{"compound": "2H-tungsten disulphide", "space_group": "P63/mmc", "system": "tungsten-site lithium (Li_W)", "method": "r2SCAN+rVV10", "Q_Bader(Li), q = 0 [e]": 0.87}
{"compound": "a-SiO2 slab with 4.1 surface OH per nm²", "system": "reaction O-H* + RuO4 → O-RuO3(OH)* at a full inhibitor layer of butyl(dimethylamino)dimethylsilane (bound by SiMe2(nBu)(NMe2) + H* → SiC6H15* + C2H7N; 2.1 per nm²), less one molecule per cell,, A = 1.45 nm² per cell", "method": "r2SCAN+rVV10", "remark": "one patch of a glass that a learned potential made; the slab has a lower form", "q_Bader of the reacting Ru atom at the transition state [e]": 2.44}